{"formula": "orthorhombic Nd2CrN2S", "sg": "Pmmn, No. 59", "xc": "HSE06", "remark": "4f moments left out", "site magnetic moment (max.) [Bohr magnetons]": 2.59, "magnetic polarization J [T]": 0.00}